tetragonal Ca2La2Rh (P4/mmm) / PBEsol / elastic modulus C33: 57.55 GPa / elastic modulus C44: 13.60 GPa / directionally averaged bare plasma frequency: 2.949 eV / ħω_p,ab: 3.026 eV / c-axis unscreened plasma energy: 2.791 eV / product of resistivity and electron mean free path, averaged over directions: 20.90 10⁻¹⁶ Ω m²
cubic BaCrO6SrTa (F-43m), under an applied pressure of 4 GPa / AM05 (remark: not the ground state) / calculated energy band gap: 0.7 eV